First-principles data

rhombohedral ordered Hf2In0.5Ga0.5C (R-3m, rhombohedral), 2 + 2 superlattice by r2SCAN => energy of formation -0.8 eV per atom
orthorhombic Sr2CaMgPb2 (Pmc21, orthorhombic), 1 + 1 superlattice by LDA (remark: doubtful: it includes the strain energy of another functional's geometry) => energy of formation -0.7 eV per atom
monoclinic ordered Hf1.5Zr1.5Pt2Ni (Pm, monoclinic), 1 + 1 superlattice by LDA (remark: doubtful: it includes the strain energy of another functional's geometry) => energy of formation -0.9 eV per atom
cubic ordered V3Al0.5Ga0.5 (Pm-3, cubic), 1 + 1 superlattice by r2SCAN (remark: doubtful) => energy of formation -0.2 eV per atom
tetragonal CrFeSiGe (P4/nmm, tetragonal), 1 + 1 superlattice by rSCAN (remark: doubtful: it includes the strain energy of another functional's geometry) => energy of formation 0.2 eV per atom
tetragonal FeRuAl2 (P4/mmm, tetragonal) by RPA@PBEsol (remark: doubtful: it includes the strain energy of another functional's geometry) => energy of formation -0.5 eV per atom
orthorhombic Zr4TaWAu2 (Pmma, orthorhombic), 2 + 2 superlattice by SevenNet-l3i5 (machine-learned potential) => energy of formation -0.2 eV per atom
rhombohedral HgBiAs (R3m, rhombohedral) by OFR2 (remark: doubtful: it includes the strain energy of another functional's geometry) => energy of formation 0.1 eV per atom
orthorhombic TiAlRu (Pmmm, orthorhombic), 1 + 1 superlattice by optB88-vdW (remark: doubtful: it includes the strain energy of another functional's geometry) => energy of formation -0.5 eV per atom
monoclinic ordered Nb2Te2Se0.5S0.5 (Cm, monoclinic), 1 + 1 superlattice by PBEsol => energy of formation -0.7 eV per atom
tetragonal Co4CuAg (P4/nmm, tetragonal), 2 + 2 superlattice by PBEsol => energy of formation 0.2 eV per atom
monoclinic HfTiCu3 (P21/m, monoclinic), 2 + 2 superlattice by r2SCAN (remark: doubtful: it includes the strain energy of another functional's geometry) => energy of formation -0.1 eV per atom
CaAg2Ge2 (I4/mmm) by PBEsol => energy of formation -0.3 eV per atom
trigonal CoNiIr4Si4 (P-3m1, trigonal), 2 + 2 superlattice by MACE-MPA-0 (machine-learned potential) => energy of formation -0.5 eV per atom
orthorhombic VCrW6 (Pmmn, orthorhombic), 2 + 2 superlattice by AM05 (remark: doubtful: it includes the strain energy of another functional's geometry) => energy of formation 0.0 eV per atom
trigonal YBiO3 (P-3m1, trigonal), 2 + 2 superlattice by r2SCAN => energy of formation -2.5 eV per atom
tetragonal CuIrAl4 (P4/mmm, tetragonal), 1 + 1 superlattice by BEEF-vdW => energy of formation -0.4 eV per atom
orthorhombic ordered LaPdGa2Si0.5Ge0.5 (Pmn21, orthorhombic), 2 + 2 superlattice by vdW-DF-C09 (remark: doubtful: it includes the strain energy of another functional's geometry) => energy of formation -0.7 eV per atom
hexagonal MoAl5 (P6322, hexagonal) by PBEsol => energy of formation -0.2 eV per atom
cubic Gd3GaO (Pm-3m, cubic) by PBEsol => energy of formation -1.5 eV per atom
trigonal TaNbCrMoC2 (P3m1, trigonal), 1 + 1 superlattice by LDA (remark: doubtful: it includes the strain energy of another functional's geometry) => energy of formation -0.3 eV per atom
rhombohedral Er2Ir3Ga (R-3m, rhombohedral) by MACE-MPA-0 (machine-learned potential) => energy of formation -0.9 eV per atom
MoPdNi2Ge2 (P4mm) by PET-OMat-S (machine-learned potential) => energy of formation -0.2 eV per atom
tetragonal ordered Mg0.5Zn0.5SnSb2 (I-4, tetragonal), 1 + 1 superlattice by r2SCAN => energy of formation -0.2 eV per atom